First-principles data

1. Ba<sub>4</sub>Cu<sub>3</sub>TiO<sub>9</sub> (space group Pm-3n, no. 223): r²SCAN mean Cu spin magnetic moment including the spin polarization it induces 0.61 μB
2. Na<sub>2</sub>PbGeBr<sub>6</sub> (space group R3, no. 146): r2SCAN+rVV10 mean atoms-in-molecules (AIM) charge on Na 0.87 e, mean atoms-in-molecules (AIM) charge on Pb 1.20 e, mean atoms-in-molecules (AIM) charge on Ge 1.03 e, mean atoms-in-molecules (AIM) charge on Br -0.66 e
3. CaRhIrGa<sub>2</sub> (space group I-4m2, no. 119): r²SCAN K<sub>0</sub> 109 GPa
4. Ba<sub>4</sub>LaRu<sub>3</sub>O<sub>12</sub> (space group C2/m, no. 12): r²SCAN magnetic moment per atom 0.00 μ_B/atom